DFT results

Q: What does PBEsol+DMFT give for HfZr3Ti4Mn4Ru4 (P-43m)?
A: The largest lasting moment of a d shell in the paramagnet is 0.541 μB, the largest instantaneous moment of a d shell is 1.962 μB and the mass enhancement of the quasiparticles is 1.380.

Task: estimate the rVV10 result for Ca$_{2}$OCl$_{2}$ (P$\bar{3}$m1).
Answer: mean electron effective mass 0.85 m_e

Task: estimate the LDA result for the (110) surface plane of NbMnCoGa (F$\bar{4}$3m) (8.3 Å film).
Answer: work function 4.52 eV

Q: What does PBEsol0 give for CdInGaSiAs$_{4}$ (I$\bar{4}$)?
A: The energy of mixing from CdIn2SiAs4 and CdGa2SiAs4 in the I-42m structure is -1.679 meV/atom.

Task: estimate the rSCAN result for Ba$_{3}$AsPS$_{8}$ (P3m1).
Answer: mean electron effective mass 0.43 m_e

Q: What does GGA-PBEsol give for a neutral nickel-site vacancy (next to 8 Al, 1 Ir and 5 Ni) in IrPt$_{2}$Ni$_{3}$Al$_{6}$ (P4mm) (48-atom cell, from the pure elements)?
A: The formation energy is 1.12 eV.

Q: What does HSE give for the (001) surface plane of CdSnO$_{2}$ (P2$_{1}$/m) (15.3 Å film)?
A: The electron affinity is 3.76 eV.

Task: estimate the r²SCAN result for a substitutional germanium impurity at the silicon site (next to 1 Mo, 5 Si and 4 W) in HfW$_{2}$MoSi$_{8}$ (Fmmm) (1 in 16).
Answer: density of states within about 0.4 eV of the Fermi level 0.271 states/eV per atom

Q: What does HSE give for a (010) film of Hf$_{3}$Pd$_{2}$NiGaAl$_{2}$ (about 12 Å thick ({10-10} on the underlying hexagonal axes), with Cu for the outermost Pd)?
A: The density of states within about 0.2 eV of the Fermi level is 0.424 states/eV per atom.

Q: What does GGA-PBEsol give for a neutral strontium-site vacancy in SrPbCdO$_{2}$Cl$_{2}$ (Cm) (28-atom cell) (remark: doubtful: the moment doesn't fit the electron count, so bands are partly filled on this k-mesh)?
A: The computed widest gap near the Fermi level is 2.750 eV and the computed gap between filled and empty levels is 0.000 eV.

Task: estimate the PET-OMat-S (machine-learned potential) result for a substitutional nickel impurity at the cobalt site in CaCoGa$_{4}$ (P2$_{1}$/m) (1 in 4).
Answer: substitution energy -0.46 eV

Q: What does MACE-MPA-0 (machine-learned potential) give for a neutral indium-site vacancy in Ni$_{6}$In$_{2}$BiSb (P$\bar{6}$m2) (30-atom cell, from the pure elements)?
A: The formation energy is 2.50 eV.